First-principles data

N1 Ta2 (space group No. 162), vanadium interstitial migration; r2SCAN; Bader charge of V in the lowest-energy configuration 0.20 e; magnetic moment of V in the lowest-energy state 0 μB; defect-induced volume change upon relaxation, lowest-energy state 19.4 Å^3; shortest V-N distance in the lowest-energy state 1.95 Å; shortest V-Ta distance in the lowest-energy state 2.15 Å
interstitial V in amorphous Pd80Si20, optimized from starting points in the largest free-volume pockets, avg. over sites; r2SCAN (remark: a learned potential made the glass); q_Bader(V) at the lowest-barrier saddle point 1.26 e; Bader volume of V at the saddle point of the lowest-barrier hop 10.0 Å^3; V magmom at the transition state of the easiest hop 1.60 μB; nearest-neighbor distance of V at the saddle point of the lowest-barrier hop 2.38 Å
4H-SiC (space group P63mc), B on C's site next to vanadium (V, which isn't a vacancy) on Si's site, 4H polytype, charge 0, on the C site with 4 Si at 1.89 Å and the Si site with 4 C at 1.88 to 1.89 Å, atom: V with 1 B at 1.94 Å and 3 C at 1.94 Å, part of the defect; r2SCAN; QTAIM atomic charge of V in the ground state 1.41 e
Al1 Ir1 (space group No. 221), vanadium on an iridium site at an antiphase domain boundary lying on (110), shift vector 1/2[1-11], laterally offset from the ideal fault structure; r2SCAN; Bader charge of V at the site nearest the fault plane 0.61 e; d_min(V–X) at the site nearest the fault plane, X = any neighboring atom 2.614 Å; vanadium Bader net charge away from the fault (bulk-like site) 0.47 e; V nearest-neighbour distance far from the fault plane 2.611 Å; V_rel (far from the fault) 1.4 Å^3
Si1 Ti1 (space group No. 62), vanadium at the titanium position; r2SCAN; Bader charge on V 0.90 e; V site moment, m(V) 0 μB; relaxation volume -3.7 Å^3; d_min(V-Si) 2.52 Å; d_min(V-Ti) 3.19 Å
Al3 Ti1 (space group No. 139), vanadium at the titanium position; r2SCAN; Bader charge on V 0.20 e; V site moment, m(V) 0 μB; relaxation volume -5.0 Å^3; d_min(V-Al) 2.67 Å
Si2 Ti1 (space group No. 63), vanadium interstitial migration, a < c < b; r2SCAN; Bader charge of V in the lowest-energy configuration 0.22 e; magnetic moment of V in the lowest-energy state 0 μB; defect-induced volume change upon relaxation, lowest-energy state 25.8 Å^3; shortest V-Si distance in the lowest-energy state 2.21 Å; shortest V-Ti distance in the lowest-energy state 2.59 Å
TaB2 (space group P6/mmm), V migration by the interstitial mechanism; r2SCAN; Bader atomic charge of vanadium in the transition-state configuration 0.55 e; local magnetic moment on V in the transition state 0 μB; V_rel (saddle point) 21.1 Å^3; shortest V-B interatomic distance at the saddle point 2.00 Å; shortest V-Ta interatomic distance at the saddle point 2.10 Å